First-principles data

GaTaO4 [C2/m, #12] by DFT (r2SCAN) => calculated min. direct gap (incl. SOC) 4.92 eV
Cu3I2Cl [Imm2, #44] by r²SCAN+rVV10 => calculated min. direct gap (incl. SOC) 1.26 eV
Rb2PbGeO4 [Pmmn, #59] by DFT (r2SCAN) => calculated min. direct gap (incl. SOC) 3.48 eV
K2AcNpO6 [P21/c, #14] by DFT (r2SCAN) => calculated min. direct gap (incl. SOC) 0.84 eV